* Ca3Ni7Si2 (R-3m): DFT-r2SCAN volume 14.6 Å³/atom
* In4Sb3P (Pmm2): r²SCAN+rVV10 shear modulus 24 GPa, Young's modulus 63 GPa
* CsCl-type RbBr (Pm-3m): r²SCAN+rVV10 density 4.06 g/cm³, energy above competing phases -315 meV/atom, cohesive energy 3.14 eV/atom; vs observed: RbBr (Fm-3m): cohesive energy 584 kJ/mol (heats of formation); RbBr (face-centred cubic, Fm-3m): density 3.35 g/cm³
* Tl2SrP4O12 (I-4): DFT-r2SCAN volume 15.5 Å³/atom
* TeO2 (P212121): DFT-HSE06 computed band gap 4.26 eV; vs observed: TeO2 (α, P41212): optical gap 3.75 eV
* Li2Pb2CuB4O10 (C2/c): DFT-r2SCAN (remark: the magnetic order is undecided) net magnetic moment 0.00 μB/atom
* CaFe2O4 (Cmcm): r²SCAN+U net magnetic moment 0.00 μB/atom
* Na3Al3Sb4 (I-43d): DFT-HSE06 computed band gap 0.96 eV